Computed values

bcc Mo(211) with an ordered adlayer of one H atom per primitive surface cell, primitive surface cell by DFT-r2SCAN (remark: the layer's order was imposed) => mean Mo-H bond length between added atoms and substrate 1.88 Å